Calculated properties

* HfTiAu2 (P4mm), at 10 GPa: HSE06 calculated band gap 0.0 eV